Simulation summary

[DFT-r2SCAN] Ga₃RuNi₂Sc₃ (space group P6̄2m, No. 189): principal component of the electric field gradient at the gallium site = 6.50 ×10²¹ V/m², η_Q(Ga) = 0.14, magnitude of the Ga quadrupole coupling constant = 26.9 MHz, maximum gallium nuclear quadrupole resonance (NQR) frequency = 13.5 MHz